Computed values

compound & case & theory & remark & ⁶⁷Zn quadrupolar coupling constant C_Q [MHz] \\
\hline
amorphous InGaZnO4 of low density (5.24 g/cm³) & Zn atom (bonded to 4 O; 3.40 Å from the defect) (the higher in coupling of 2 such) at interstitial H (charge -1; as a hydroxyl; nearest metals Zn at 2.4 Å, Zn at 2.4 Å, Ga at 2.7 Å, In at 3.0 Å and Zn at 3.4 Å) & HSE06 on r2SCAN geometries & such values missed their lab check; a learned potential made the glass; metals trap two of the electrons, and in HSE06 such forms are almost never as stable as charge +1; includes a lasting rearrangement of the glass & 22.3 \\